Simulation summary

| compound | space group | theory | remark | formation enthalpy [eV atom⁻¹] |
|---|---|---|---|---|
| MgAuCu2 | I4/mmm, #139 | MACE-MPA-0 (machine-learned potential) | - | -0.2 |
| Rb4SnGe3Sb2Bi2 | Cm, #8 | r²SCAN | - | -0.3 |
| Mg6SnPbNF | F-43m, #216 | HSE06 | - | -0.7 |
| V3Cr4W5 | Imm2, #44 | r²SCAN | - | 0.1 |
| Ti4RuCu3 | P4mm, #99 | r²SCAN-L | - | -0.2 |
| HfZr3H8 | I4/mmm, #139 | OFR2 | - | -0.6 |
| Au6InSn | P-6m2, #187 | r²SCAN | - | -0.1 |
| Cs4AuCuAs2 | C2/m, #12 | AM05 | - | -0.3 |
| Ti2Mo2Cu | I4/mmm, #139 | rMS-RPBEl | - | -0.1 |
| TlGa3Al2Sb6 | P3m1, #156 | HSE06 | - | -0.2 |
| SnPbSi2O8 | Cmmm, #65 | PBEsol | - | -1.9 |
| Ta2NbVN4 | P4mm, #99 | PBEsol | not the ground state; doubtful | -1.1 |
| TaTi3Si8 | C222, #21 | SCAN+rVV10 | - | -0.5 |
| BaMn2SbAs | I4mm | HSE06 | not the ground state; doubtful: it relaxed to a cell whose proportions differ from the given one's by over 8% | -0.8 |
| SrMgS4 | I222, #23 | r²SCAN | - | -1.3 |
| MgIn3Sc4Ni2 | Amm2, #38 | r²SCAN+rVV10 | - | -0.4 |
| Pb2TeSe4S2 | C2, #5 | LDA | doubtful: it includes the strain energy of another functional's geometry | -0.1 |
| B2PN | P-4m2, #115 | RPA@r²SCAN | - | -0.4 |
| Cu6SiO8 | F-43m, #216 | r²SCAN | - | -0.7 |
| Be2MgCdSe4 | I-4 | HSE06 | - | -1.0 |
| Nb2NiAl8 | P4/mmm | r²SCAN | - | -0.4 |
| BeCd2O3 | Imm2, #44 | PBEsol | - | -1.5 |
| TiRu2RhAl2 | Cmmm, #65 | PBEsol | - | -0.8 |
| HfTaSi2C4 | P3m1, #156 | r²SCAN | - | -0.1 |
| Cs2Sn2PSb | P3m1 | optB86b-vdW | doubtful: it includes the strain energy of another functional's geometry | -0.4 |
| V3WRu2 | P4/mmm, #123 | PBEsol | - | -0.2 |
| KAgBiCl6 | C2, #5 | PET-MAD-S 1.6 (machine-learned potential) | - | -1.2 |
| Ga3Al2N4P | Cm, #8 | PBEsol | - | -0.7 |
| CsRbH2Cl4 | I422, #97 | PBEsol | - | -1.4 |
| Ca2FeH6 | Fm-3m, #225 | LDA | - | -0.7 |
| In2Al5As4Sb3 | R3m, #160 | PBEsol | - | -0.2 |
| Cs5CuO2Te | P4/mmm, #123 | r²SCAN | - | -1.2 |